Sn2GeCdO4, two-dimensional structure, in the unit cell of Sn2GeZnO4 by DFT (PBEsol) -> minimum optical phonon frequency ω_min at the Γ point (imaginary modes negative) -120.0 1/cm
AlTaO4 (space group Pbcn), (010) in-plane biaxial strain of +1.6% by MACE-MPA-0 (machine-learned potential) -> minimum optical phonon frequency ω_min at the Γ point (imaginary modes negative) 72.17 1/cm
In2SbI (space group P63mc) by PET-OMat-S+D3(BJ) (machine-learned potential) -> minimum optical phonon frequency ω_min at the Γ point (imaginary modes negative) 13.08 1/cm
ordered ZnTe0.5S0.5 (space group P-4m2) by PET-OMAD-S (machine-learned potential) -> minimum optical phonon frequency ω_min at the Γ point (imaginary modes negative) 67.77 1/cm
CoPt2Ni (space group Cmmm) by PET-OMat-S (machine-learned potential) -> minimum optical phonon frequency ω_min at the Γ point (imaginary modes negative) 42.69 1/cm
ilmenite-type MgTiO3, P = 2.5 GPa by DFT (PBEsol) -> minimum optical phonon frequency ω_min at the Γ point (imaginary modes negative) 227.4 1/cm
ordered Ge0.375Si0.625 (space group Amm2), (001) in-plane biaxial strain of +4.5% by r2SCAN meta-GGA -> minimum optical phonon frequency ω_min at the Γ point (imaginary modes negative) 87.67 1/cm
rhombohedral Bi2Se3, +3% biaxial strain in (0001), no Poisson relaxation by PBE+D3(BJ) -> minimum optical phonon frequency ω_min at the Γ point (imaginary modes negative) 39.65 1/cm
Pt3GeSi (space group Cmcm) by MACE-MPA-0 (machine-learned potential) -> minimum optical phonon frequency ω_min at the Γ point (imaginary modes negative) 34.61 1/cm
Ba3HfTi2O9 (space group P4mm) by DFT (PBE) -> minimum optical phonon frequency ω_min at the Γ point (imaginary modes negative) -266.7 1/cm
ordered Ge0.25Si0.75 (space group P3m1) by rSCAN -> minimum optical phonon frequency ω_min at the Γ point (imaginary modes negative) 94.39 1/cm
In6AlBN8 (space group P-42m) by MACE-MPA-0 (machine-learned potential) -> minimum optical phonon frequency ω_min at the Γ point (imaginary modes negative) 89.99 1/cm
SnSiO4 (space group I-4) by DFT (PBE) -> minimum optical phonon frequency ω_min at the Γ point (imaginary modes negative) 116.5 1/cm
Re2FeCu (space group Pmm2) by MACE-MPA-0 (machine-learned potential) -> minimum optical phonon frequency ω_min at the Γ point (imaginary modes negative) 61.50 1/cm
ordered In0.5Ga0.5Se (space group R3m) by DFT-LDA -> minimum optical phonon frequency ω_min at the Γ point (imaginary modes negative) 45.56 1/cm
fluorite-type CoSi2 (space group Fm-3m), +2.4% uniaxial deformation along [111] by DFT-LDA -> minimum optical phonon frequency ω_min at the Γ point (imaginary modes negative) 325.2 1/cm